Q: What does r²SCAN give for the (11-20) surface of Hf2TiSiC4 [P3m1] (6.8 Å film)?
A: The ionization energy is 3.59 eV.

Q: What does r²SCAN give for the (110) surface of NaPSe3 [C2/m] (12.0 Å film)?
A: The ionization energy is 5.69 eV.

Task: estimate the r²SCAN result for the (101) surface of LaRhAsF [P4/nmm] (3.6 Å film).
Answer: ionization energy 3.71 eV

Q: What does rev-vdW-DF2 give for a two-dimensional crystal of monoclinic Sb3AsSe6 [P21/m] (1 layer)?
A: The ionization energy is 5.05 eV.

Q: What does HSE06 give for N at the O position (N_O) in a sheet of tellurium trioxide (1 in 24)?
A: The ionization energy is 9.77 eV.

Task: estimate the LDA result for the (100) surface of CaMgSb [I4/mmm] (4.4 Å film).
Answer: ionization energy 3.01 eV

Q: What does GAM give for the (010) face of monoclinic Ti2Se3 [P21/m] (7.0 Å film)?
A: The ionization energy is 4.80 eV.

Task: estimate the HSE12 result for Sb at the S position (Sb_S) in a sheet of SnSSe (1 in 12) (remark: doubtful).
Answer: ionization energy 6.53 eV

Task: estimate the PBEsol result for the (110) face of tetragonal Mg2SeTe [I-42d] (17.5 Å film).
Answer: ionization energy 5.99 eV

Q: What does r²SCAN give for the (010) face of triclinic AuSbS2 [P-1] (11.6 Å film)?
A: The ionization energy is 5.47 eV.

Q: What does LDA give for the (100) face of orthorhombic Hg2BeTe3 [Cmc21] (6.5 Å film)?
A: The ionization energy is 5.49 eV.

Task: estimate the HSE03 result for a two-dimensional crystal of GaInSSe (remark: doubtful).
Answer: ionization energy 6.47 eV

Q: What does HSEsol give for the (100) face of orthorhombic ZnMg2O3 [Cmc21] (14.7 Å film)?
A: The ionization energy is 6.52 eV.

Q: What does r2SCAN+D3(BJ) give for the (10-10) face of rhombohedral silver aluminum sulfide [R-3m] (10.1 Å film)?
A: The ionization energy is 5.57 eV.

Q: What does PBEsol give for the (010) face of orthorhombic CaCs2ClI3 [Immm] (6.0 Å film)?
A: The ionization energy is 5.83 eV.

Task: estimate the LDA result for the (010) face of orthorhombic AlYN2 [Pna21] (10.5 Å film).
Answer: ionization energy 4.24 eV